DFT results

Task: estimate the PW91 result for In2Au2O3S3 in #5 (+1% isotropic strain within the (100) plane).
Answer: calculated min. direct gap 0.853 eV

Task: estimate the vdW-DF-cx result for MnFe2CoGe2 in #156 (remark: doubtful: it includes the strain energy of another functional's geometry).
Answer: enthalpy of formation -0.20 eV per atom

Task: estimate the DFT-PBE result for Cu2InAlO4 in #149.
Answer: enthalpy of formation -1.52 eV per atom

Q: What does DFT (LDA) give for Mn3GaN in #221 (non-spin-polarized)?
A: The DOS within ~0.4 eV of EF is 1.430 states/eV per atom.

Q: What does DFT-PBE give for HgPbSTe in P4/mmm (at 1.5 GPa)?
A: The DOS within ~0.2 eV of EF is 0.351 states/eV per atom.

Q: What does LAK give for La2FeCoSi2 in P-4m2 (remark: doubtful: the average over energy may be far from the value at the Fermi level itself, and can even change the other way)?
A: The DOS within ~0.2 eV of EF is 0.482 states/eV per atom.

Task: estimate the DFT-PBE result for TaNbCo4 in #164 (-2% isotropic strain within the (0001) plane).
Answer: net magnetic moment μ 0.00 μB/atom

Q: What does PET-OMat-S (machine-learned potential) give for Sr2NiWS6 in Fm-3m (remark: without LO-TO splitting)?
A: The ω_max(Γ) is 431 1/cm.

Q: What does DFT-PBEsol give for Cs2SnGeI6 in #83 (-1% axial strain in the [100] direction)?
A: The cell volume per atom is 42.7 Å3/atom.

Q: What does DFT-r2SCAN give for Cd3HgSe4 in #166?
A: The enthalpy of formation is -0.51 eV per atom.

Task: estimate the DFT-PBEsol result for PtPdSe4 in #14 (under uniaxial strain of +1.6% in the [001] direction, other dimensions fixed).
Answer: energy relative to the unstrained structure 3.033 meV atom⁻¹ and longitudinal stress in uniaxial tension (+) or compression (−) 3.004 GPa

Task: estimate the DFT-PBEsol result for CuAu-ordered Ga2PAs in #115 (-1% isotropic strain within the (100) plane).
Answer: energy relative to the unstrained structure 2.646 meV atom⁻¹ and mean in-plane normal stress in the tension-positive convention -1.736 GPa